Computed values

With DD-PBE0 on HSE06 geometries, we obtain for cobalt substituting for indium in bixbyite In₂O₃ in Ia3̄ (charge 0, spin 2, on the In site with 6 O at a mean 2.18 Å, about S6 symmetry, nucleus: In with 6 O at 2.17 to 2.19 Å, 5.07 Å from the atom with the most spin, mean of 6 alike) (remark: the isotropic part lacks core polarization) an isotropic ¹¹⁵In hyperfine coupling a of -0.91 MHz and an axial ¹¹⁵In hyperfine coupling b (A∥ = a + 2b) of 0.11 MHz.
Calculations on tin substituting for indium next to an indium-site vacancy in InGaZnO₄ in P2/m (Ga and Zn ordered in rows, charge -1, spin 1/2, on the In site with 6 O at a mean 2.19 Å and the In site with 6 O at a mean 2.19 Å, about C1 symmetry, nucleus: In with 6 O at 2.09 to 2.26 Å, 2.23 Å from the atom with the most spin) with PBEsol on HSE06 geometries (remark: the isotropic part lacks core polarization) yield an isotropic ¹¹⁵In hyperfine coupling a of -85.7 MHz and an axial ¹¹⁵In hyperfine coupling b (A∥ = a + 2b) of -1.72 MHz.